BEEF-vdW on rescaled rev-vdW-DF2 geometries run on outward migration of F at the tetragonal MoSi2(110) surface with mixed Mo/Si termination, the most weakly bound atom of an adsorbed layer of 5.6 F atoms/nm² (3 per cell), with the others left on the surface, from its most stable site 2.15 to 4.3 Å deep to that on the surface (remark: not checked against measurements; run without spin, though it may be magnetic; metastable, as a structure with a displaced host atom lies over 1 eV lower; a lower route may have been missed; the saddle leads to a state with a displaced host atom; not the effective barrier, as the route passes a lower minimum that would trap the atom) finished: energy of the saddle point relative to the starting site, without zero-point energy = 0.09 eV
r2SCAN+rVV10 on rescaled rev-vdW-DF2 geometries run on F in-diffusion at the Si/Ti-terminated C54-TiSi2(131) surface, axes a < b < c, the most weakly bound atom of an adsorbed layer of 9.5 F atoms/nm² (7 per cell), with the others left on the surface, from its most stable site up to 2.15 Å deep to that 2.15 to 4.3 Å deep (remark: not checked against measurements; metastable, as a structure with a displaced host atom lies over 1 eV lower; the saddle leads to a state with a displaced host atom; not the effective barrier, as the route passes a lower minimum that would trap the atom) finished: energy of the saddle point relative to the starting site, without zero-point energy = 1.03 eV
BEEF-vdW on rescaled rev-vdW-DF2 geometries run on inward migration of hydrogen at the Ni/Si-terminated (111) surface of NiSi, b < a < c setting, least strongly bound atom of a 10.4 nm⁻² H adlayer (8/cell), the rest staying adsorbed, lowest-energy site ≤ 2.15 Å deep → lowest-energy site 2.15–4.3 Å deep (remark: not checked against measurements; not the effective barrier, as the route passes a lower minimum that would trap the atom) finished: energy of the saddle point relative to the starting site, without zero-point energy = 0.91 eV
RPBE on rescaled rev-vdW-DF2 geometries run on outward diffusion of S at the Sc-terminated ScSi(010) surface, axes c < a < b, 1.7 S atoms/nm², from its most stable site 2.15 to 4.3 Å deep to that up to 2.15 Å deep (remark: not checked against measurements; metastable, as a structure with a displaced host atom lies over 1 eV lower; a whole plane shifted sideways, so it may depend on the slab's size; a lower route may have been missed; the saddle leads to a state with a displaced host atom; not the effective barrier, as the route passes a lower minimum that would trap the atom) finished: energy of the saddle point relative to the starting site, without zero-point energy = 1.21 eV